DFT results

compound  space group  theory  remark  formation energy per atom [eV atom⁻¹]
rhombohedral Ga2Se2Te  R-3m  r2SCAN+rVV10  -  -0.4
rhombohedral Al3In4P3As4  R3m  PBE+D3  doubtful: it includes the strain energy of another functional's geometry  -0.4
CSi3  Fmm2  r2SCAN  doubtful: it includes the strain energy of another functional's geometry  0.2
orthorhombic PbSiGe2  Pmm2  rSCAN  doubtful: it includes the strain energy of another functional's geometry  0.2
hexagonal GaTlSSe  P-6m2  PBEsol+D3(BJ)  doubtful: it includes the strain energy of another functional's geometry  -0.4
YGaAl2N4  P-42m  SevenNet-0+D3(BJ) (machine-learned potential)  -  -1.1
CoNi  P4/nmm  revTPSS  doubtful: it includes the strain energy of another functional's geometry  0.0
CuGeAl2S5  P3m1  rev-vdW-DF2  -  -0.8
tetragonal Al2Sc2As3N  I4/mmm  PBEsol  -  -0.8
orthorhombic AuLiTe  Fddd  PET-OMAD-S (machine-learned potential)  -  -0.4
rhombohedral AlNi2Ti2P  R3m  r2SCAN  -  -0.8
trigonal lithium aluminum disulfide  P3m1  MACE-MPA-0 (machine-learned potential)  -  -1.1